Simulation summary

| crystal | space group | functional | remark | result |
|---|---|---|---|---|
| rhombohedral AuNa3S2 | R32 | HSE12s | - | computed VBM–CBM gap 2.81 eV |
| rhombohedral PbRhSrBa | R3m | r²SCAN-L | doubtful | Fermi velocity averaged over the Fermi surface 2.984 10⁵ m/s |